LC-ωPBE-D3(BJ)/SMD//B3LYP-D4 with no outer waters run on aqueous-phase reaction [Hf(OH)₂(H₂O)₆]²⁺ + C₉H₇NO → [Hf(C₉H₆NO)(OH)(H₂O)₅]²⁺ + 2 H₂O, ligand, in any protonation state: 8-hydroxyquinolinate (remark: not checked against measurements, and ωB97M-V/SMD's mean absolute error on binding constants is 9.3 log units) finished: log10 of the equilibrium constant at 25 °C = 8.2
HSE06-D3(BJ)//r2SCAN+rVV10 run on CuCl(110) surface, reaction Cu* + Cl* + iPrOH(g) → Cu vacancy + Cu(OiPr)(g) + HCl(g) at a top Cu atom (originally bonded to 3 Cl), 1.60 nm² cell (remark: r2SCAN+rVV10 missed its lab check on which materials etch; the whole slab distorted, so it may not be the real surface) finished: overall reaction energy per atom removed = 4.36 eV
HISS run on monoclinic zirconia in P2₁/c, #14, Bi-for-Zr substitution, net spin 0 μB at charge +1 and 1 μB at charge 0 (remark: one charge is never the lowest (negative U); such values missed their lab check) finished: vertical emission energy if radiative (electron capture at charge +1) = 2.14 eV, vertical photoionization energy (electron release from charge 0) = 4.63 eV
r2SCAN with a full core hole run on a-Ga-Zn-O (cation ratio Ga:Zn = 2:1), O atom (neighbours Ga at 1.81 Å (which has 4 O), Ga at 1.83 Å (4 O), Zn at 2.04 Å (5 O)), defect-free, quenched sample 7, 1 eV broadening, energy scale calibrated to ZnO's measured peak (remark: not checked against measurements; a learned potential made the glass) finished: peak cross-section of the O K-edge absorption (1st of 3 peaks) = 0.97 Mb, peak cross-section of the O K-edge absorption (2nd of 3 peaks) = 0.96 Mb, peak cross-section of the O K-edge absorption (3rd of 3 peaks) = 0.37 Mb
r2SCAN+rVV10//rev-vdW-DF2 run on HI(ads) → H(ads) + I(ads) over Mo(110) at 1.7 nm⁻² C₆H₆ precoverage, 1.75 nm² cell (remark: not checked against measurements) finished: reaction energy (each species adsorbed separately) = -2.75 eV
r2SCAN+rVV10 run on P21/c monoclinic Hf₀.₅Zr₀.₅O₂ with cation-site Sc (3.12%) and anion-site F (1.56%), stress-free, one quasi-random Zr16Hf15ScO63F cell (remark: not checked against measurements) finished: Hill bulk modulus = 182 GPa, Hill shear modulus = 97 GPa
r2SCAN+rVV10 run on β-Si₃N₄(0001) with 6.0 F and 6.0 NH per nm², Cl atom (bonded to Ta; Cl-Ta 2.24 Å) of intact adsorbed TaCl5, coverage 0.67 per nm² finished: height above the adsorbate-free surface's top heavy atom = 4.6 Å
rev-vdW-DF2 run on bare InP(110), band of the In-O stretch of O bonded to In and Mo (one mode per cell) at the reacting site after the step MoO2Cl2 → MoO2Cl* + Cl*, 1.5 nm² cell (remark: not checked against measurements; the product may have lower forms) finished: infrared intensity (per cell, field normal to the surface) = 0.0 km/mol
ωB97M-V//ωB97X-D3(BJ) run on gaseous Ru(CO)4(NCMe), name: (acetonitrile)tetracarbonylruthenium (remark: not checked against measurements; the ion may have a lower form) finished: adiabatic electron affinity (the anion is in loosely held pieces) = 1.30 eV
r2SCAN+rVV10 run on H-passivated InN(0001), reaction AlCH3(g) + H* → AlH(CH3)* (insertion in a surface bond) at a surface In atom, H on three top atoms in four, 1.30 nm² cell (remark: a carrier lies partly on the slab's underside) finished: Al-In distance at the transition state (a bond that the reaction forms) = 2.77 Å, Al-H distance at the transition state (a bond that the reaction forms) = 1.59 Å, In-H distance at the transition state (a bond that the reaction breaks) = 3.23 Å, lower bound on the transition state's imaginary frequency = 221 cm-1
r2SCAN ΔSCF run on zincblende zinc sulfide in F4̄3m, #216, complex formed by a Na-for-Zn substitution and an Al-for-Zn substitution, charge 0, atom: Al with 4 S at 2.22 to 2.29 Å, part of the defect (remark: such values missed their lab check, which had only other elements) finished: core-level Al 2p binding-energy shift (relative to Al on Zn's site at charge +1) = -0.46 eV, initial-state part of the Al 2p shift (relative to Al on Zn's site at charge +1) = -0.48 eV, final-state (screening) part of the Al 2p shift (relative to Al on Zn's site at charge +1) = 0.02 eV
r2SCAN+rVV10 run on SnS2 in P-3m1, 1T polytype, in shear on (0001) along [1-100], other stresses relaxed (remark: this method missed its lab check; the indices depend on the axes' setting, which may be turned 180° about c from the usual one) finished: ideal shear strength (first peak of the true stress) = 0.38 GPa, ratio of the ideal strength to the shear modulus = 0.039
DFT-r2SCAN run on Ru₂Al₃ intermetallic in I4/mmm, #139, Rh-for-Al substitution, the lowest of the inequivalent sites finished: Bader charge of Rh = -1.62 e, magnetic moment of Rh = 0 μB, relaxation volume = 0.5 Å³, shortest Rh-Al distance = 2.54 Å, shortest Rh-Ru distance = 2.66 Å
HSE06 ΔSCF on r2SCAN+rVV10 geometries run on hydroxylated cubic bixbyite Y₂O₃(111) (3.1 bridging OH/nm²), Cl atom (bonded to 2 Y of the surface) of reacted MoO2Cl2 (split into ClMoO2 (on O and Y) and Cl (on Y)), coverage 0.52 per nm² (remark: not checked against measurements; other products may be lower) finished: core-level Cl 2p3/2 binding-energy shift (relative to Cl bonded to Mo in gaseous MoO2Cl2) = -4.79 eV
RPBE run on Re_4/RuAl(110) (clean surface), unreacted with the surface (remark: the same calculation in r2SCAN+rVV10 missed its lab check) finished: energy of the heaped or upright form less the flat-lying form = 1.77 eV
harmonic transition-state theory on RPBE//rev-vdW-DF2 run on SiH₂I₂* dissociation to SiHI₂* + H* on the (111) face of Si-terminated CoSi₂ carrying 1.8 PF₃ per nm², 1.12 nm² cell finished: log10 of the backward rate constant in s⁻¹ (300 °C, per site at unit coverages) = 1.5
DFT-HSE06 run on magnesium oxide, complex formed by a N-for-O substitution and a Ga-for-Mg substitution, in its lowest form at each charge (remark: the pair may not be bound; the supercell may bias an open shell's anisotropy; not checked against measurements) finished: transition level above the valence band top at a hydrostatic volume change of -1.5% (+2/+1) = 0.332 eV, transition level above the valence band top at a hydrostatic volume change of +1.5% (+2/+1) = 0.433 eV, transition level above the valence band top at -2% biaxial strain in the (001) plane in the most favourable orientation (+2/+1) = 0.243 eV, transition level above the valence band top at +2% biaxial strain in the (001) plane in the most favourable orientation (+2/+1) = 0.466 eV, transition level above the valence band top at -1% strain under uniaxial stress along [110] in the most favourable orientation (+2/+1) = 0.319 eV, transition level above the valence band top at +1% strain under uniaxial stress along [110] in the most favourable orientation (+2/+1) = 0.331 eV
PBEsol ΔSCF on r2SCAN+rVV10 geometries run on hydroxylated anatase TiO₂(001) at a terminal OH coverage of 4.7 nm⁻², O atom (in C3H8O2Ti; bonded to H and Ti; accepting an H bond from O, donating an H bond to O) of the adsorbed product of the step (O)2Ti(OiPr)2* + H2O → (O)2Ti(OH)(OiPr)* + iPrOH (earlier: Ti(OiPr)4 binds at O-H and loses OiPr as iPrOH, then the grafted group loses OiPr as iPrOH to another O-H), coverage 0.78 per nm² (remark: not checked against measurements; the real surface's full reconstruction is left out; the product may have lower forms) finished: core-level O 1s binding-energy shift (relative to O bonded to 2 H in gaseous H2O) = -3.36 eV
DFT-HSE06 run on Hf₀.₅Zr₀.₅O₂ with the monoclinic P21/c structure and dual cation substitution by Y (3.12%) and P (3.12%), stress-free, one quasi-random Hf15Zr15YPO64 cell finished: mean static permittivity (at fixed strain) = 18.5, lowest principal static permittivity (at fixed strain) = 15.8, middle principal static permittivity (at fixed strain) = 19.1, highest principal static permittivity (at fixed strain) = 20.5
LC-ωPBE-D3(BJ)/SMD//B3LYP-D4 run on the aqueous cleavage of the Si-O bond of SiH(SiH3)2-OH (a cluster model of silicon) by water, 3 further explicit waters, in pure water, associative path (remark: this method missed its lab check) finished: Gibbs energy barrier at 25 °C (largest rise from the reactants or any minimum reached first) = 97.4 kJ/mol, log10 of the Eyring rate per bond in s⁻¹ (25 °C, in pure water) = -4.3
r2SCAN+rVV10 on rescaled r2SCAN geometries run on nickel monosilicide in Pnma, #62, bound Br–vacancy pair, with the vacancy on the Ni site,, Br next to 5 Ni and 3 Si, one Si atom moved from its own site to a site of Ni (remark: not checked against measurements; the small cell strains the interstitial, raising its energy) finished: binding energy of interstitial Br to the vacancy (positive if they attract, without zero-point energy) = 2.08 eV, binding energy of interstitial Br to the vacancy (positive if they attract, with zero-point energy from r2SCAN) = 2.08 eV
r2SCAN+rVV10 run on amorphous As2Se3, reaction As-As + HCl → As-Cl + H-As of one molecule with one As-As bond, at one 2.5 Å bond picked as typical, with the attacked As bonded to 2 Se and 1 As, and the leaving As to 2 Se and 1 As at angles of 89° and 101° to the bond, at the transition state (remark: a learned potential made the glass; the highest of 2 saddles) finished: Bader charge of the attacked As = 0.66 e, Bader charge of the leaving As = 0.53 e, Bader charge of the molecule's Cl = -0.54 e, Bader charge of the transferred H = -0.13 e
r2SCAN on r2SCAN+rVV10 geometries run on p(2×2)-O/Pt(111) (0.25 ML, fcc hollow), adsorbed product of the step Ru(dmbd)(CO)3 → Ru(dmbd)(CO)2* + CO* (dmbd = 2,3-dimethylbutadiene), coverage 0.94 per nm² (remark: the program warned about the relaxation's electronic state; the product may have lower forms) finished: work function with the adsorbate = 4.57 eV
DD-PBE0 on HSE06 geometries run on 4H-SiC in P63mc, B on C's site next to P on Si's site, 4H polytype, charge +1, spin 1/2, on the quasi-cubic site of C and the quasi-cubic site of Si, about C1 symmetry, nucleus: B with 1 P at 1.87 Å and 3 Si at 1.95 to 2.02 Å, part of the defect and with the most spin finished: isotropic ¹¹B hyperfine coupling a = 9.96 MHz, axial ¹¹B hyperfine coupling b (A∥ = a + 2b) = 20.0 MHz, quadrupole coupling eQVzz/h of ¹¹B = 1.36 MHz, net spin on the atom (in its Voronoi cell) = 0.279 electrons
HSE06-D3(BJ)//r2SCAN+rVV10 run on CaF2(111), ligand transfer F* + TiCl4 → Cl* + TiFCl3, which hands Cl to a top Ca atom (originally bonded to 7 F), 1.52 nm² cell (remark: r2SCAN+rVV10 missed its lab check on barriers; a higher saddle may lie on the way) finished: activation barrier (from the adsorbed state) = 0.64 eV, transition-state energy (relative to the separated reactants) = -0.66 eV, reverse barrier (from the adsorbed products) = 1.03 eV
LAK + defect scattering theory run on Cu₂Al₃ intermetallic in P3̄m1, #164, complex formed by an Al vacancy defect and interstitial O, vacancy on the 1a Al site (remark: not checked against measurements; only metastable, as the same atoms are lower as a pair) finished: residual resistivity in the dilute limit (averaged over directions) = 31.2 μΩ cm per at.%
B3LYP-D4/C-PCM run on fourth transition state in the aqueous cleavage of the Si-N bond of Si(NH2)2-NH in the ring Si(NH2)2NH(SiH2NH)3 (a cluster model of silicon nitride) by water (helped by H3PO4), 3 further explicit waters, etchant at 1 mol/L, associative path; at this point: H transfer finished: Si-N distance (bond to the leaving group) = 1.821 Å, magnitude of the imaginary frequency = 733 cm-1
transition-state theory on HSE06-D3(BJ)//r2SCAN+rVV10 with a CCSD(T) cluster correction run on a-SiO₂ with 4.1 F atoms/nm², etch step (*O)SiF3 + HF(g) + HF(g) → *OH + HF(g) + SiF4(g) (HF breaking the last Si-O back bond, with a second HF as the proton's relay; once the site has reacted with 2 HF), at the Si that starts bonded to F at 1.56, F at 1.57, F at 1.57 and O at 1.60 Å, whose 1.60 Å bond breaks, 1.45 nm² cell (remark: r2SCAN+rVV10 missed its lab check on barriers; one patch of a glass that a learned potential made; one site of one small amorphous model; the surface is metastable, as it has a lower form) finished: log10 of the rate constant of crossing the barrier in s⁻¹ (from the adsorbed state, 25 °C) = -13.6, log10 of the rate constant of crossing the barrier in s⁻¹ (from the adsorbed state, 250 °C) = -3.3, log10 of the rate constant of crossing the barrier in s⁻¹ (from the adsorbed state, 600 °C) = 2.2
TASK run on Zn on Hf's site near the interface of amorphous HfO2 on amorphous InGaZnO4, 0.5 Å into the amorphous HfO2 from interface 2, at a site bonded to 8 O (remark: one site in one model; includes a wider rearrangement of the stack; involves a charge at which the stack's own anions bond to each other; not converged with the cell's size; the same calculation in HSE06 missed its lab check) finished: effective correlation energy U (charge +1) = 0.23 eV, effective correlation energy U (charge 0) = 0.35 eV
r2SCAN-D4//ωB97X-D3(BJ) run on gas-phase [Ni(tmeda)Cl₂] + NH₂ ⟶ [Ni(CH₃N(CH₃)CH₂CHN(CH₃)CH₃)Cl₂] + NH₃, tmeda: tetramethylethylenediamine (remark: the same calculation in ωB97M-V missed its lab check on activation energies; spin-contaminated) finished: activation enthalpy at 298 K (from separated reactants, doublet path) = 38.6 kJ/mol
DD-RSH-CAM run on clausthalite (lead selenide), K-for-Pb substitution (remark: this method missed its lab check) finished: highest stable charge = 0.00 e, lowest stable charge = -1 e
PBEsol ΔSCF on r2SCAN+rVV10 geometries run on amorphous HfO₂ with 6.7 OH groups/nm², surface Hf atom (bonded to 6 O, and to Cl of the adsorbate; 3.1 Å below the adsorbate-free surface's top heavy atom) beside intact adsorbed SnCl4, coverage 0.84 per nm² (remark: its lab check passed, but had no case like this; one small patch, and a learned potential made the glass; its calibration, in a metal, may not carry over; less sure for a transition metal in a compound) finished: core-level Hf 4f7/2 binding energy (from the vacuum level of the adsorbate-free surface, calibrated to one measured line) = 20.69 eV